Formula  Symmetry  System  Theory  Result
AgCu2BiF8  I422  -  DFT-PBEsol  max. atomic spin moment ms 0.683 μB
ordered BiOCl0.5Br0.5  P4mm, no. 99  two-dimensional (2D) nanosheet, thickness 1 layer  r2SCAN+D3(BJ)  electron effective mass m* 0.27 mₑ
ordered Sr0.5Ca0.5AgAs  P-3m1, no. 164  (11-20) slab, 11.1 Å thick layer  r2SCAN+rVV10  EA 3.63 eV
UB2O6  -  Zn substituting for B in a sheet, 1 in 6  HISS  calculated largest spacing between adjacent energy levels near the Fermi level 3.720 eV; calculated energy gap between occupied and unoccupied states 1.830 eV; total magnetization of the cell 1 μB; max. atomic spin moment ms 0.649 μB
Au2Mg2Ba  I4/mmm, no. 139  -  hybrid DFT (HSE06)  electronic density of states near the Fermi level (within about 0.4 eV) 0.436 states/eV per atom
Ba4N2HBr  R-3m, no. 166  -  DFT (r2SCAN)  cell volume per atom 26.7 Å^3/atom
InPd7Ge2  Fmmm, no. 69  Sb atom occupying a Ge lattice site, 1/6 substitution  DFT-PBEsol  substitution energy 0.64 eV
TlYNa2Br6  R3, no. 146  -  MGGAC  calculated largest spacing between adjacent energy levels near the Fermi level 4.546 eV; calculated energy gap between occupied and unoccupied states 4.546 eV